orthorhombic InBa2SbSe5 (space group Cmc21, orthorhombic), K_{Ba} defect, site 4a at 0 0.13 0.38 by r²SCAN+rVV10 with HSE06 band edges (remark: By its imaginary polar vibration the perfect crystal would distort at 0 K, and these numbers are for the undistorted form) → charge-state transition level (0/−1) referenced to the VBM 0.01 eV, charge-state transition level (0/−1) under the CBM 1.47 eV
SrCaCrF7 (space group Pnma), (100) surface, ending in F over CaF4 by r²SCAN+U → magnetic moment within the atomic spheres of the uppermost Cr atoms 2.32 μ_B
rutile tin dioxide (space group P42/mnm, tetragonal), v_{Sn}-Ta_{Sn} complex by PBE0 (remark: Ta_Sn–v_Sn(+1) can rearrange into a lower defect; the host may rearrange around Ta_Sn–v_Sn(+1); the host may rearrange around Ta_Sn–v_Sn(0); Ta_Sn–v_Sn can rearrange into a lower defect) → charge-state transition level (+1/0) referenced to the VBM 1.74 eV
rhombohedral Zn2LaCa2Ge2 (space group R-3m, rhombohedral) by r²SCAN+rVV10 → E_form -0.60 eV/atom
SrLaAgSe2S (space group Cmcm), F on Se's site by r²SCAN+rVV10 with HSE06 band edges (remark: further charges may be stable) → E_ZPL (hole capture, initial charge -1) 1.92 eV, dFC (hole capture, initial charge state -1) 0.63 eV, mean phonon energy Eph for capture of a hole by the -1 charge state 20 meV, lower limit of the Huang-Rhys parameter for hole capture at q = -1 31.2, ΔEb (classical, nonradiative hole capture, q = -1) 0.67 eV, emission peak energy for radiative hole capture in charge state -1 1.29 eV
monoclinic zirconia, La_{Zr}-Ga_{Zr} complex by r²SCAN (remark: the host may rearrange around Ga_Zr–La_Zr(0)) → binding energy of the complex for Ga_{Zr} (q = 0) + La_{Zr} (q = 0) → (Ga_{Zr}–La_{Zr}) (q = 0) (isolated defects minus complex) 1.72 eV
triclinic CrSr2N3 (space group P-1, triclinic), (110) facet, Sr termination above 2 N, from the bulk band edges by HSE (remark: The ionisation energy lies outside the usual range, so it may be wrong) → conduction band minimum below the vacuum level -0.11 eV
orthorhombic ordered Sr0.5Ca0.5SnO3 (space group Pmn21, orthorhombic), (010) facet, 2 O termination above SrO by r²SCAN → occupied surface-state energy relative to the VBM 0.49 eV, surface LUMO depth below the bulk conduction band minimum 0.31 eV, directionally averaged tensile surface stress 1.1 N/m
orthorhombic AlLiK2P2 (space group Ibam, orthorhombic), Al_{Li} defect, in the growth that favours it most by r²SCAN with HSE06 band edges → ΔEf(q = +2) with the Fermi energy at the VBM -1.76 eV, ΔEf(q = +1) with the Fermi energy at the VBM 0.10 eV, ΔEf(q = 0) with the Fermi energy at the VBM 2.42 eV
Ba2Cu3VS6 (space group C2/c), (110) surface, ending in S over S and Ba by r²SCAN → surface energy 0.33 J/m^2
tetragonal praseodymium oxybromide (PrOBr) (space group P4/nmm, tetragonal), Cl_{O} defect by r²SCAN+rVV10 with HSE06 band edges (remark: further charges may be stable; 4f levels left out) → charge-state transition level (+1/0) referenced to the VBM 5.08 eV, charge-state transition level (+1/0) under the CBM 0.45 eV
trigonal CsTa3O12Se2 (space group P-3m1, trigonal), Ti_{Ta} defect, site 2d at 1/3 2/3 0.3, in the growth that favours it most by r²SCAN with HSE06 band edges (remark: further charges may be stable) → formation energy (EF = Eg/2) 0.26 eV